Calculated properties

Task: estimate the r2SCAN meta-GGA result for BaVO₂S (Pmm2, orthorhombic) (+1.5% uniaxial strain along [010]).
Answer: density of states within about 0.2 eV of the Fermi level 0.271 states/eV per atom, spin polarisation near the Fermi level 99.08 % and largest spin moment on one atom 1.003 μB

Q: What does HSEsol give for Sc3In2Al3N8 (Cm) (Cm order with 67% unlike pairs) (remark: doubtful: it includes the strain energy of another functional's geometry)?
A: The energy relative to the C2/m order with 33% unlike pairs is 45.82 meV/atom.